Simulation summary

r²SCAN+rVV10 in VASP predicts that Fe4 cluster on defective freestanding 1L-MoS₂, with 1 of every 16 top-face S atoms missing (unreacted with the surface) (remark: this method missed its lab check; rests on an intact structure that is metastable against reacting with the surface; the flat form isn't level) has a heaped or upright form energy, taken relative to the flat-lying form of -0.34 eV.

r²SCAN+rVV10 predicts that Ni_3 cluster on TiN(111) with F at 100% of the next-layer N sites (unreacted with the surface) (remark: this method missed its lab check; rests on an intact structure that is metastable against reacting with the surface; an idealized termination) has a heaped or upright form energy, taken relative to the flat-lying form of -0.02 eV.

r²SCAN+rVV10 predicts that a supported Rh_5 cluster on bare m-ZrO₂(-111) (unreacted with the surface) (remark: this method missed its lab check) has a heaped or upright form energy, taken relative to the flat-lying form of -1.08 eV.

r²SCAN+rVV10 gives a supported 6-atom Mg cluster on hydroxylated m-HfO₂(-111) bearing 2.3 terminal and 2.3 bridging OH groups per square nanometre (unreacted with the surface) (remark: this method missed its lab check; the program warned about an electronic state; the flat form isn't level) a heaped or upright form energy, taken relative to the flat-lying form of -0.25 eV.

rev-vdW-DF2 gives a 3-atom Mg cluster on α-cristobalite SiO₂(101) at 4.9 F nm⁻² (unreacted with the surface) (remark: the same calculation in r2SCAN+rVV10 missed its lab check; the flat form isn't level) a heaped or upright form energy, taken relative to the flat-lying form of 0.07 eV.

rev-vdW-DF2 gives a supported cluster of 6 bismuth atoms on bare β-Si₃N₄(0001) (unreacted with the surface) (remark: the same calculation in r2SCAN+rVV10 missed its lab check; a larger cell may hold a lower, longer shape; the surface is metastable, as it has a lower form) a heaped or upright form energy, taken relative to the flat-lying form of 1.54 eV.